Computed values

PET-OMat-S (machine-learned potential) gives trigonal Ba2CaTe3 (No. 164) an atomic volume of 40.4 Å^3/atom.

r²SCAN predicts that orthorhombic TaMo5 (No. 65) (at p = 10 GPa) has an atomic volume of 15.4 Å^3/atom.

r²SCAN gives A15 Nb3Si (No. 223) (uniaxial [110] strain of +1%) a mass density of 7.660 g cm⁻³, a mean nearest-neighbour distance of 2.623 Å, a shortest center-to-vertex distance in the Si coordination polyhedron of 2.848 Å, a maximum distance from Si to its first-shell neighbors of 2.866 Å and an average transverse strain of -0.309 %. In the lab, unstrained Nb3Si (hexagonal) shows a density of 7.8 g/cm³.

PBEsol+DMFT gives cubic ScNi4Au (No. 216) a largest lasting magnetic moment of any d shell in the paramagnetic regime of 0.175 Bohr magnetons, a largest instantaneous d-shell magnetic moment of 1.011 Bohr magnetons and a mass enhancement m*/m of 1.701.